Calculated properties

unmodified HfO$_{2}$(001) in the monoclinic phase, ordered monolayer of the carboxylic acid C13H10O2 (R-COOH → RCOO* + H*, R = biphenyl-4-yl, H* on a surface anion)
functional: BEEF-vdW on rev-vdW-DF2 geometries
remark: this kind of calculation missed its lab check; at one density or more, includes a rearrangement of the surface
grafting density σ with the lower energy per molecule (tested at 2.53 and 3.79): 2.53 molecules/nm²

Ga dangling bond (backed by three N) with added NH2 near the interface of Al2SiO5 on GaN(0001), depth 0.8 Å in the GaN, Ga-polar (0001) face against Al$_{2}$SiO$_{5}$, interface 1
functional: HISS
remark: one site in one model; the site was built around H, so may be tight; a lower structure may be missing; the passivant also bonds to other atoms; its depth differs with its charge; not checked against measurements
E$_{pass}$ with N$_{2}$ and H$_{2}$ molecules, E$_{F}$ at midgap of GaN, negative means exothermic: -0.13 eV
passivation energy ΔE$_{pass}$ with NH$_{3}$ as precursor and 1/2 H$_{2}$ as by-product (negative = exothermic), E$_{F}$ at midgap of GaN: 1.09 eV

the reaction Rh(cyclo[C(CHCH3)CHCHCHCH])(cod)* → Rh(cod)* + cyclo[C(CHCH3)CHCHCHCH]* on Rh(211), cod: 1,5-cyclooctadiene
functional: harmonic transition-state theory on rev-vdW-DF2
remark: this method missed its lab check on barriers; a bond is so stretched that an adsorbate may be little more than its pieces; an adsorbate's ring lies on the surface, and has nearly left its metal
log10 of the rate constant of the forward reaction in s⁻¹ at 200 °C: 9.7
log10 of the rate constant of the forward reaction in s⁻¹ at 300 °C: 10.1
log10 of the rate constant of the forward reaction in s⁻¹ at 400 °C: 10.5

interstitial H defect in the near-interface region of an amorphous HfO$_{2}$/monolayer WSe$_{2}$ stack, 5.3 Å into the amorphous HfO2 from interface 1, bonded to 1 O at charge +1, bonded to 3 Hf at charge -1, Fermi level at the VBM of monolayer WSe2, against H2 molecules
functional: HISS
remark: one site in one model; not checked against measurements
defect formation energy E$_{f}$ for q = 0: 2.71 eV
defect formation energy E$_{f}$ for q = -1: 2.56 eV

O diffusion along the coincidence interface of Ru(0001) with β-Si3N4(0001), 25:3 lattice match, 30° rotation, strains of 2.6% and 2.6% in Si$_{3}$N$_{4}$
functional: DFT-PBEsol
remark: the same calculation in r2SCAN missed its lab check; an idealized interface
E$_{segr}$ vs the solute in its ground-state site in bulk Ru (<0 = bound): -3.16 eV

indium (In) (I4/mmm), body-centred tetragonal structure, in shear on (011) along [11$\bar{1}$], other stresses relaxed
functional: DFT-PBEsol
remark: the same calculation in r2SCAN missed its lab check; in r2SCAN the structure is unstable, or nearly so, even before it's strained; so low a stress is rough, and there may be a later peak; the structure may change to another form before the highest stress; the functionals may not fail in the same way; earlier instabilities weren't tested
theoretical shear strength at the first true-stress peak: 0.63 GPa

(101) surface of α-cristobalite SiO$_{2}$ with a single-silanol density of 4.9 nm⁻², etch step (*CH2)SiF(CH3)2 + HCl(g) → *CH3 + SiClF(CH3)2(g) (HCl breaking the last Si-C back bond), periodic slab with a lateral area of 1.63 nm²
functional: transition-state theory on RPBE//r²SCAN+rVV10
remark: r2SCAN+rVV10 missed its lab check on barriers
log10(r/s⁻¹) for barrier crossing per vacant site from the gas at 1 Torr and 25 °C: -27.3
log10(r/s⁻¹) for barrier crossing per vacant site from the gas at 1 Torr and 250 °C: -14.6
log10(r/s⁻¹) for barrier crossing per vacant site from the gas at 1 Torr and 600 °C: -7.7

monoclinic HfO$_{2}$(001)/amorphous SiO$_{2}$ stack, O vacancy with added 2 H (charge +4; 0.1 Å into the amorphous SiO2 from the interface; nearest its centre are O at 1.6 Å, H at 1.9 Å and O at 2.1 Å) in a stack
functional: PBEsol on HSE06 geometries
remark: atoms' shifts narrowly missed their lab check; one small model of the interface; the passivant doesn't stay bonded at the defect
change in O 1s binding energy on introducing the defect (initial-state model, single atom, lower in value of 2 kinds of site 3.5 Å from the defect centre): 0.56 eV
initial-state O 1s core-level shift (CLS) in binding energy due to the defect for a single atom at 3.5 Å from its centre (higher in value of 2 inequivalent sites there): 2.34 eV
initial-state shift in the 1s binding energy of one oxygen atom caused by the defect centered 3.6 Å away: 0.90 eV
initial-state shift in the 1s binding energy of one oxygen atom caused by the defect centered 3.9 Å away: 0.99 eV
change in O 1s binding energy on introducing the defect (initial-state model, single atom, lower in value of 2 kinds of site 4.0 Å from the defect centre): 1.00 eV
initial-state O 1s core-level shift (CLS) in binding energy due to the defect for a single atom at 4.0 Å from its centre (higher in value of 2 inequivalent sites there): 1.29 eV

β-Si$_{3}$N$_{4}$(0001) surface with 6.0 NH$_{2}$ and 6.0 NH groups per nm², C atom (in a molecule with no bond to the surface; bonded to 3 H and C; one of 4 alike) of intact adsorbed Hf(NEtMe)4, coverage = 0.67/nm2
functional: r²SCAN on r²SCAN+rVV10 geometries
atoms-in-molecules (AIM) charge on C in the ground state: 0.05 e
Bader charge on C in the core-hole state, including the charge of the hole: -1.06 e
gain in QTAIM electron population of the adsorbate due to the core hole (exaggerates the charge transfer): 0.05
peak-to-peak variation of the initial-state carbon 1s shift among like atoms: 0.26 eV

Sr atom inserted into amorphous Ta$_{2}$O$_{5}$, q = +2, midgap Fermi level, mean over the most stable site in each supercell
functional: DFT (r2SCAN)
remark: not checked against measurements; a learned potential made the glass
insertion energy relative to bulk Sr: -6.09 eV
E$_{sol}$ (ref. free Sr atom): -7.92 eV

Si vacancy with N in place of C beside it near the interface of nitrided SiO2 on the polar faces of 4H-SiC, interface 1, nitrided SiO$_{2}$ against the Si face ((0001)) of 4H-SiC, 3.2 Å into the 4H-SiC
functional: DFT (r2SCAN)
remark: one site in one model; the defect moves or rebonds away from this site; includes a wider rearrangement of the stack; its rebonding leaves an atom further out short of a bond; the same calculation in HSE06 missed its lab check
trap energy E$_{T}$ − E$_{V}$ for the +3/+2 transition, with E$_{V}$ of 4H-SiC: 0.04 eV
trap energy E$_{T}$ − E$_{V}$ for the +2/+1 transition, with E$_{V}$ of 4H-SiC: 0.19 eV

intermediate of the gas-phase ligand exchange Co(acac)2 + SiH2I2 → Co(acac)I + SiH2IOC(CH3)(CHC(CH3)(O)), quartet, with both the old and the new bonds; acac: acetylacetonate
functional: PW6B95-D3(BJ)//ωB97X-D3(BJ)
remark: not checked against measurements
298 K enthalpy referenced to the isolated reactants: -1.7 kJ/mol

amorphous In-Ga-Zn oxide (In:Ga:Zn = 5:1:6), In atom (neighbours O at 2.12, 2.17, 2.20, 2.21 and 2.27 Å; H at 1.87 Å; nearest metal Zn at 2.92 Å; 1.87 Å from the defect) at interstitial H (charge -1; as H on metal; nearest metals In at 1.9 Å, In at 2.1 Å, Zn at 2.7 Å, Zn at 2.9 Å and In at 3.1 Å)
functional: HSE06 on r²SCAN geometries
remark: such values missed their lab check, which had only other elements; a learned potential made the glass; usually not the lowest form at this charge
¹¹⁵In nuclear quadrupole coupling constant (C_Q): -214 MHz
asymmetry parameter of the nuclear quadrupole interaction: 0.58

silicon substituted on a Ti site at the CSL interface between C54-type TiSi$_{2}$(001) and N-terminated wurtzite AlN(000$\bar{1}$), one antisite defect in every 0.79 nm², 4:9 surface cells coincident, 0.1° twist, AlN lattice strained by 2.5% and 1.9%, axes ordered from a (shortest) to c (longest)
functional: DFT (r2SCAN)
remark: this method missed its lab check; an idealized interface, with no sites tried inside the AlN; the fracture surfaces are metastable; may depend strongly on the coverage; the conductor would break within itself first
negative of the Rice–Wang embrittling potency for an antisite atom on the TiSi$_{2}$ fracture surface: -1.48 eV
change in W$_{sep}$ per unit area, antisite on the TiSi$_{2}$ side after fracture: -0.30 J m-2

gaseous AlH(iPr), name: hydrido(isopropyl)aluminium
functional: G0W0@ωB97X-D3(BJ)//ωB97X-D3(BJ)
remark: not checked against measurements
binding energy of occupied level 13 counted down from the HOMO, degenerate levels counted once: 22.4 eV
binding energy of occupied level 14 counted down from the HOMO, degenerate levels counted once: 24.7 eV

the gas-phase insertion RhCl(PF3)2 + SiCl2 → Rh(SiCl3)(PF3)2
functional: ωB97X-D3(BJ)
remark: the bond is only partly broken in the product
entropy of reaction at 298 K and 1 bar: -177.3 J/(mol K)
vibrational zero-point term in Δ$_{r}$H: 4.5 kJ/mol

gas-phase reaction Si(OCH$_{3}$)$_{4}$ + HBr → SiBr(OCH$_{3}$)$_{3}$ + CH$_{3}$OH
functional: ωB97X-D3(BJ)
r(Si–O) of the reacting bond in the first reactant: 1.63 Å
Mayer bond order of the first reactant's reacting silicon–oxygen bond: 1.21
Hirshfeld charge q_Si in reactant 1: 0.55 e
H–Br interatomic distance for the bond undergoing reaction in the second reactant: 1.42 Å
Mayer bond order of the reacting H-Br bond in the second reactant: 0.99

oxygen vacancy near the a-Al$_{2}$O$_{3}$/a-SiO$_{2}$ interface, within non-crystalline Al$_{2}$O$_{3}$, 2.6 Å from interface no. 1
functional: DFT (r2SCAN)
remark: one site in one model; a metastable level in HSE06; the glass itself may hold the carrier; includes a wider rearrangement of the stack; the same calculation in HSE06 missed its lab check
thermodynamic charge-state transition energy (-1/-2) measured from the valence band top of amorphous Al$_{2}$O$_{3}$: 3.80 eV

lone Ag adatom on 3% biaxially compressed Pt(111)
functional: RPBE
remark: not checked against measurements
E$_{d}$ (hopping, easiest direction): 0.079 eV

Si(110) with an overlayer of SiO$_{2}$, Si atom (bonded to 1 F at 1.60 Å and 3 Si at 2.34 to 2.36 Å; bonded to the added F; 0.8 Å into the Si from the interface) at a Si dangling bond (backed by three Si, a centre of the Pb family) with added F (charge 0; 0.1 Å into the Si from the interface) in a stack
functional: r²SCAN ΔSCF on HSE06 geometries
remark: atoms' shifts narrowly missed their lab check; one small model of the interface; the frozen core made Si's shifts 12% too large in test molecules
binding-energy shift of the Si 2p photoemission line from its mean position in the defect-free Si interior: 0.86 eV

Ru(0001), with a full layer of H in fcc hollows, C atom (bonded to 2 H, O and C; one of 3 alike) of intact adsorbed (3-aminopropyl)triethoxysilane, coverage 0.63 per nm²
functional: PBEsol ΔSCF on r²SCAN+rVV10 geometries
remark: its lab check passed, but had no case like this; at best metastable, as a reacted form is lower
BE(C 1s) relative to the Fermi edge with single-line experimental calibration: 286.29 eV

reaction Co(acac)2* → Co(CH3C(O)CHC(CH2)O)(acac)* + H* on Co/Si-terminated CoSi(100) precovered with 20.5 Co per nm², 1.56 nm² cell, acac: acetylacetonate
functional: optB88-vdW//rev-vdW-DF2
remark: the same calculation in rev-vdW-DF2 missed its lab check on clean surfaces' barriers
reaction barrier measured from the adsorbed reactant: 0.50 eV
E$_{a}$,app (from the gas-phase reactant): -3.31 eV
coverage-induced shift of the transition-state energy from its clean-surface value, both relative to the gas phase: -1.00 eV

aluminum nitride (AlN), Mg–S defect pair (MgAl–SN), charge +1, spin 1/2, about Cs symmetry, nucleus: Al with 4 N at 1.86 to 1.96 Å, 1.96 Å from the atom with the most spin
functional: PBEsol on HSE06 geometries
aluminum-27 nuclear quadrupole coupling eQV_zz/h: 8.61 MHz
integrated spin magnetization in the atom's Voronoi volume: 0.004 electrons

3C-SiC (F-43m), Cr on Si's site, net spin 1 μB at charge +1 and 2 μB at charge 0
functional: DD-r²SCAN
total mass-weighted distortion ΔQ (+1/0): 0.58 amu^½ Å
maximum displacement of any atom between the q = +1 and q = 0 geometries: 0.06 Å